Computed values

According to DFT-r2SCAN, the (10-12) titanium tin carbide MAX phase surface has a workfunction of 3.4 eV.